Calculated properties

| Compound | Symmetry | Case | Theory | Remark | Result |
|---|---|---|---|---|---|
| wet-etch step in which HCl in water breaks the Ge-O bond of the SiGe cluster model GeH₂(SiH₃)-OH | - | 3 further explicit waters, etchant at 1 mol/L, its parts already together, associative path | LC-ωPBE-D3(BJ)/SMD//B3LYP-D4 | this method missed its lab check | activation free energy at 25 °C (largest rise from the reactants or any earlier minimum) 23.5 kJ/mol; base-10 logarithm of the per-bond Eyring rate in s⁻¹ at 25 °C and a pre-associated etchant concentration of 1 mol L⁻¹ 8.7 |
| isolated neutral Be–Br diatomic system | - | lowest electronic state found, relative to the separate atoms | scalar-relativistic CCSD(T) | not checked against measurements | interatomic potential at 0.35 Å 856.7 eV; interatomic potential at 0.4 Å 624.1 eV; interatomic potential at 0.45 Å 456.0 eV; interatomic potential at 0.5 Å 336.8 eV; interatomic potential at 0.6 Å 193.4 eV; interatomic potential at 0.7 Å 119.1 eV |
| cubic SrTiO₃ | No. 221 | sodium interstitial (Naᵢ) | DD-RSH-CAM + a hydrogenic model with r2SCAN's band mass | a lower state may be missing; this method missed its lab check | (0/+) CTL above the VBM 4.27 eV; (0/+) CTL below the CBM 0.00 eV |
| polar Pca2₁ phase of Hf₀.₅Zr₀.₅O₂ with 6.25 cat.% Y and compensating vacancies on 1.56% of O sites | - | (001) film at -1% biaxial strain, one quasi-random Hf15Zr15Y2O63 cell, single domain, axis 1 the long one and 3 along the polarization as counted from fluorite | r2SCAN+rVV10 | not checked against measurements | out-of-plane d33,f of a substrate-clamped film -2.98 pm/V |
| decomposition of surface-bound CF₃C(O)₂CHC(O)CF(O)O to surface-bound CF₃C(O)₂CHC(O)CFO and oxygen adatom on Cu(111) | - | - | harmonic transition-state theory on r2SCAN+rVV10//rev-vdW-DF2 | the same calculation in rev-vdW-DF2 missed its lab check on barriers | log10 of the forward rate constant in s⁻¹ at 200 °C 10.3; log10 of the forward rate constant in s⁻¹ at 300 °C 10.7; log10 of the forward rate constant in s⁻¹ at 400 °C 11.1; log10(k_rev/s⁻¹) at 300 °C, per site at unit coverages 6.0 |
| gaseous Ru(allyl)⁺ | - | cation of: (allyl)ruthenium | ωB97M-V//ωB97X-D3(BJ) | - | lowest-energy spin multiplicity 3 |
| (110) MgF₂ | - | reaction MgH* + F* + SiH4(g) → MgH2* + SiH3F(g) at a top Mg atom (originally bonded to 5 F), 1.58 nm² cell | HSE06-D3(BJ)//r2SCAN+rVV10 | not checked against measurements; a state may be metastable | reaction energy for uptake of the ligand 1.38 eV |
| N-for-O substitution in amorphous In-Zn oxide with 1 In to every 1 Zn | - | mean over sites | r2SCAN | a learned potential made the glass; not checked against measurements, and a related check on crystals missed; the RPA puts such levels lower in energy | (-/+) CTL below the CBM 0.33 eV |
| polar Pca2₁ phase of ZrO₂ with 6.25 cat.% Gd and compensating vacancies on 1.56% of O sites | - | (001) film at +2% biaxial strain, one quasi-random Zr30Gd2O63 cell, uniform polarization reversal with oxygen crossing the cation planes, through Pbcm | r2SCAN+rVV10 | not checked against measurements | polarisation switching barrier 150.5 meV per formula unit; energy of the switched state relative to the initial state, with the dopant sites unchanged 14.1 meV per formula unit; ½ΔP on switching, c-axis component 69.8 μC/cm² |
| adsorbed Si₂ on Al/Ir-terminated IrAl(110) | - | - | rev-vdW-DF2 | - | smallest bond length between Si of the adsorbate and Ir of the surface 2.40 Å; smallest bond length between Si of the adsorbate and Al of the surface 2.53 Å; Si-Si bond length of the adsorbed species 2.49 Å |
| amorphous SiO₂ dried to 1.4 free OH per nm², with strained Si atoms exposed | - | MoO2Cl2 adsorbed on a full inhibitor layer of (dimethylamino)trimethylsilane (bound by SiMe3(NMe2) → SiC3H9* + C2H6N*; 0.7 per nm²), 1.45 nm² cell, gas at 10 Pa | transition-state theory on optB88-vdW//r2SCAN+rVV10 | not checked against measurements; one patch of a glass that a learned potential made; the slab has a lower form; with estimated vibrations | log10 of the fractional coverage of physisorbed or chemisorbed intact molecules in equilibrium with the gas at 400 °C, not counting reactions -5.9 |
| bare CoSi2(111), ending in a Si-Co-Si trilayer | - | reacted Sn(NMe2)4 (split into C6H18N3Sn (on Co and Si) and C2H6N (on Si)), coverage 0.91 per nm² | r2SCAN on r2SCAN+rVV10 geometries | other products may be lower | Φ_(surface+adsorbate) 3.35 eV |
| aqueous cleavage of the Si-O bond of Si(OH)-O at a corner of the cage Si4O6, whose other corners bear H (a cluster model of SiO2) by acid hydrolysis with H3O⁺ | - | 3 further explicit waters, etchant at 1 mol/L, associative path | ωB97M-V/C-PCM//B3LYP-D4 | this method missed its lab check; probably too high, as the hydronium must stay beside the bond | G(reactant complex) − G(separated reactants) at 25 °C 36.9 kJ/mol; Gibbs free energy change at 25 °C from the separated reactants to transition state 1 (Si-O bond-forming step) 74.6 kJ/mol; relative Gibbs energy of the intermediate adduct (25 °C, separated reactants taken as zero) 71.9 kJ/mol; Gibbs free energy of TS2 (Si–O bond cleavage with 2 H transfers) relative to the separated reactants at 25 °C 71.1 kJ/mol; ΔG(separated reactants → product complex) at 25 °C -15.4 kJ/mol |
| a free-standing (112) film of 8 cation layers cut from tetragonal (P42/nmc) ZrO2 | - | indexed on a 3.6 × 3.6 × 5.2 Å cell, with 1 H2O taken up on each face per 37 Å² cell | LDA on r2SCAN+rVV10 geometries | not checked against measurements | bulk energy difference ΔE, parent phase minus monoclinic (P21/c) phase 54.7 meV per cation |
| N-(trimethylsilyl)dimethylamine on clean Ta(110) | - | coverage 0.81 per nm², intact | vdW-DF2 | the same calculation in r2SCAN+rVV10 missed its lab check | binding energy to the surface (negative if bound) -0.53 eV |
| a (110) superlattice of rock-salt MgO and CaO | - | 2 and 2 cation planes in turn, stress-free, space group Pmmn | r2SCAN+rVV10 | not checked against measurements | computed energy band gap 5.05 eV |
| bare Ru(0001) surface | - | reaction Ru(C6H6)(chd) → C12H13Ru* + H* (by C-H scission; Ru(C6H6)(chd) = (benzene)(1,3-cyclohexadiene)ruthenium), 1.01 nm² cell | r2SCAN+rVV10 | not checked against measurements | reaction energy from the separated reactants to the adsorbed products, with the surface annealed -3.63 eV |
| non-crystalline In–Ga–Zn oxide with [In]:[Ga]:[Zn] = 3:2:1 | - | O atom (of those within 4 Å) whose 1s level changes most at an O vacancy (charge 0) | HSE06 on r2SCAN geometries | such values missed their lab check; a learned potential made the glass; some sites may ionize in a larger cell; some sites aren't minima in HSE06 | mean abs(C_Q) of ¹⁷O over 8 sites 4.31 MHz; minimum absolute nuclear quadrupole coupling constant C_Q of oxygen-17 among 8 sites 2.47 MHz; greatest magnitude of C_Q = e²qQ/h for ¹⁷O among 8 sites 6.05 MHz; standard deviation (1σ) of the magnitude of the ¹⁷O quadrupolar coupling constant C_Q over 8 sites 1.54 MHz |
| gas-phase reaction cyclo[CH2CH2CH2CH2CHCH] → chd + H2 | - | chd: 1,3-cyclohexadiene | r2SCAN-D4//PBE0-D3(BJ) | the same calculation in ωB97M-V missed its lab check on main-group barriers | one-step enthalpy of activation, 298 K 229.1 kJ/mol |
| (La, Na) co-doped Ruddlesden-Popper Sr₂TiO₄ (2 La and 2 Na on Sr sites per 4 formula units) | - | lowest arrangement found, stress-free, space group Cmm2, the ideal Ruddlesden-Popper cell's axes a ≤ b | PBEsol | not checked against measurements | cell parameter a 3.841 Å; lattice parameter b 3.843 Å; c lattice parameter 12.491 Å; formula-unit volume 92.20 Å³; average cation–anion–cation bond angle between linked octahedra 168.3 deg |
| amorphous Ga-Zn mixed oxide with a molar Ga-to-Zn ratio of 1:2 | - | H atom (neighbours Zn at 1.64 Å (which has 3 O), Zn at 1.70 Å (4 O); nearest O at 2.65 and 2.77 Å) at interstitial H (charge -1; as H on metal; nearest metals Zn at 1.6 Å, Zn at 1.7 Å, Zn at 2.9 Å, Ga at 3.0 Å and Zn at 3.2 Å) | HSE06 on r2SCAN geometries | such values missed their lab check, which had only other elements; a learned potential made the glass; usually not the lowest form at this charge | C_Q (e²qQ/h) of ²H 0.065 MHz; asymmetry parameter η of the electric field gradient tensor 0.33 |
| GaCl₂⁻ + NSi₂H₆ channel of dissociative attachment to GaCl₂(NSi₂H₆) in the gas phase | - | - | CCSD(T)//ωB97X-D3(BJ) | not checked against measurements | thermochemical threshold E_th(0 K) 1.01 eV |
| β-Ga2O3 | C2/m | tetrahedral Ga site | HSE06 | - | d_Ga–O (3 nearest O) 1.84 Å; Ga–O stretching force constant for the 3 nearest O neighbors 12.8 eV/Å²; Ga–O distance (4th nearest O atom) 1.87 Å; k_stretch(Ga–O) for the 4th nearest O 9.9 eV/Å² |
| hexagonal gallium phosphide GaP | No. 186 | glide on (101̄0) with slip vector 1/3[1̄21̄0], between atomic planes 1.11 Å apart, between its closer planes | HSE06 on r2SCAN geometries | not checked against measurements | unstable stacking energy, atoms relaxed only perpendicular to the fault plane 2061 mJ/m² |
| CH₂CHCHCH₂ + O → CH₂CHCCH₂ + OH reaction with all species adsorbed on Mo(110) | - | - | r2SCAN+rVV10//rev-vdW-DF2 | the same calculation in rev-vdW-DF2 missed its lab check | E_a relative to separately adsorbed reactants 1.47 eV |
| cubic indium phosphide InP | No. 216 | in tension along [210], other stresses relaxed | r2SCAN | - | volume change at 15% tensile strain 5.2 %; volume change at 17.5% tensile strain 5.7 %; volume change at 20% tensile strain 6.0 %; volume change at 22.5% tensile strain 5.9 %; volume change at 25% tensile strain 4.9 %; volume change at 26.2% tensile strain 4.2 % |
| isolated neutral Sc–Br diatomic system | - | lowest electronic state found, relative to the separate atoms | scalar-relativistic CCSD(T) | not checked against measurements | interatomic potential at 1.3 Å 37.29 eV; interatomic potential at 1.4 Å 24.08 eV; interatomic potential at 1.5 Å 14.96 eV; interatomic potential at 1.6 Å 8.608 eV; interatomic potential at 1.8 Å 1.135 eV; interatomic potential at 2 Å -2.274 eV |
| Al in place of one Cu atom 1.0 Å below the Al-terminated θ-CuAl2(001) surface | - | - | BEEF-vdW on rescaled rev-vdW-DF2 geometries | the same calculation in rev-vdW-DF2 missed its lab check on pure metals; run without spin, though it may be magnetic | formation energy of substitutional Al on the Cu site (referenced to the elemental solids) 0.65 eV; segregation energy ΔE_seg referenced to a like site 3.5 Å beneath the surface (negative values favour this site) -0.16 eV |
| the aqueous cleavage of the Ge-H bond of GeH(GeH3)2-H (a cluster model of germanium) by HF2⁻ with NH4⁺ | - | 3 further explicit waters, etchant at 1 mol/L, its parts already together, direct path with no adduct | LC-ωPBE-D3(BJ)/SMD//B3LYP-D4 | this method missed its lab check; ωB97M-V's barriers for Ge and SiGe are far above those from measured etch rates | activation free energy at 25 °C (largest rise from the reactants or any earlier minimum) 134.2 kJ/mol; base-10 logarithm of the per-bond Eyring rate in s⁻¹ at 25 °C and a pre-associated etchant concentration of 1 mol L⁻¹ -10.7 |
| a single Nb adatom on Si(111), with one H on each top Si atom | - | including any reaction with the surface | r2SCAN+rVV10 | this method missed its lab check; it reacts with the surface, and a lower structure may well be missing | atomic binding energy to the surface, referenced to the atom in vacuum (positive if bound) 3.39 eV |
| cubic Ni-Al compound NiAl | No. 221 | substitutional Zr on the Al sublattice at an anti-phase boundary on (112), with a shift of 1/2[11-1] | RPBE on r2SCAN geometries | not checked against measurements | segregation energy at the site closest to the fault plane (negative = bound) -0.400 eV |
| near-interface trivalent silicon (two Si back bonds, one O back bond), HfO₂/SiO₂ bilayer on Si(001) | - | 0.5 Å into the Si from interface 4, the lower (001) face of Si against SiO2, total charge +1, reaction: Si-F → bare Si + F in a nearby bond | r2SCAN | one path at one site in one model; not checked against measurements | energy of the transition state relative to the neutral passivated site alone and a hole at the valence edge of Si 2.67 eV; energy of the final state relative to the neutral passivated site alone and a hole at the valence edge of Si 1.72 eV |